tetragonal ordered ZnGe0.5Si0.5P2 (I-4, #82), temperature: 500 by Boltzmann equation in r2SCAN → isotropic average of the lattice thermal conductivity tensor at 500 K (Boltzmann transport, r2SCAN meta-GGA) 16.76 W/m·K, 500 K lattice thermal conductivity (LTC) in the lowest-κ direction from r2SCAN Boltzmann transport calculations 16.36 W/m·K, κ_L anisotropy (max/min) at 500 K from the r²SCAN phonon BTE 1.04, mean ratio of phonon line width to phonon frequency at 500 K (DFT-BTE, r2SCAN) 1.37 %, proportion of κ_L due to wave-like phonon tunnelling at 500 K (Boltzmann equation, r2SCAN) 0.82 %
thortveitite-type In2Si2O7, temperature: 500 by Boltzmann equation in r2SCAN → isotropic average of the lattice thermal conductivity tensor at 500 K (Boltzmann transport, r2SCAN meta-GGA) 5.29 W/m·K, 500 K lattice thermal conductivity (LTC) in the lowest-κ direction from r2SCAN Boltzmann transport calculations 4.63 W/m·K, κ_L anisotropy (max/min) at 500 K from the r²SCAN phonon BTE 1.29, mean ratio of phonon line width to phonon frequency at 500 K (DFT-BTE, r2SCAN) 3.06 %, proportion of κ_L due to wave-like phonon tunnelling at 500 K (Boltzmann equation, r2SCAN) 7.88 %